La2Cu2In (P4/mbm); r2SCAN meta-GGA; magnetic moment 0.00 μB per atom
YCuS2 (P212121); r2SCAN meta-GGA; magnetic moment 0.00 μB per atom
ScBO3 (scandium orthoborate) (R-3c); GGA-PBE; magnetic moment 0.00 μB per atom
K2ZnSiTe4 (C2); r2SCAN meta-GGA; magnetic moment 0.00 μB per atom
Li4MoO5 (I4/m); r2SCAN meta-GGA; magnetic moment 0.00 μB per atom
Dy2VO5 (P21/c); r²SCAN+U (remark: 4f moments left out); magnetic moment 0.00 μB per atom
CuCr2Se3Br (R-3m); r2SCAN meta-GGA; magnetic moment 0.86 μB per atom; vs measured: CuCr2Se3Br (spinel, Fd-3m): saturation moment per atom = 0.75 μB
Li2FeSiO4 (lithium iron orthosilicate) (Imma); r²SCAN+U; magnetic moment 0.00 μB per atom